EAM (force field) run on Mg2Cu [Fm-3m] finished: energy relative to the P-3m1 structure = 373.9 meV/atom
DFT (PBEsol) run on RhPt₅Ni₄ [No. 123] finished: volume = 13.1 Å³ per atom
HSE06 hybrid DFT run on TlAu₂PO₄ [No. 121] (remark: doubtful: it includes the strain energy of another functional's geometry) finished: formation energy = -0.98 eV per atom
OFR2 run on NiAl4 [I4/m], -2.4% biaxial strain in the (001) plane finished: density of states within about 0.2 eV of the Fermi level = 0.418 states/eV per atom
r2SCAN+rVV10 run on Ti₅Mo₄Co [No. 123] finished: volume = 15.1 Å³ per atom
HSE06 hybrid DFT run on ordered Ba₀.₂₅Sr₀.₇₅O₂ [No. 25], shear strain of +3.38% between the [001] and [100] directions finished: computed smallest direct gap = 4.581 eV, median energy of the optical transitions = 11.47 eV
DFT (PBEsol) run on InGa4PSb4 [I-4] finished: volume = 27.6 Å³ per atom
HSE06 hybrid DFT run on SrCaMn₈As₄ [No. 10] finished: computed band gap = 0.00 eV
r2SCAN meta-GGA run on KIn₃P₂Te₂ [No. 115] finished: formation energy = -0.54 eV per atom
r2SCAN+rVV10 run on ordered PtSe₁.₂Te₀.₈ [No. 164] finished: bulk modulus = 52 GPa
r2SCAN+SOC run on Y₂RePt₃Si₄ [No. 115], +4.5% biaxial strain parallel to (001) finished: computed band gap = 0.00 eV
r2SCAN meta-GGA run on ScRu₂GeSi [No. 107] finished: formation energy = -0.71 eV per atom
HSE06 hybrid DFT run on Ta₄Co₅P₅ [No. 82], at p = 4 GPa (remark: doubtful) finished: mean electron effective mass = 2.13 electron masses
rev-vdW-DF2 run on ZrTeBrI [R3m] finished: lowest optical phonon at the zone centre (negative if imaginary) = 57.24 cm⁻¹
HSE06 hybrid DFT run on Pd2CuSn [P4/mmm] finished: density of states within about 0.2 eV of the Fermi level = 0.341 states/eV per atom, mean Fermi velocity = 7.787 10⁵ m/s, shear modulus (Hill average) = 48.97 GPa, Young's modulus (Hill average) = 132.3 GPa, elastic constant C11 = 189.9 GPa, elastic constant C12 = 116.7 GPa
vdW-DF2 run on BaGa₂Se₄ [No. 66], +0.75% biaxial strain parallel to (010) finished: mean electron effective mass = 0.40 electron masses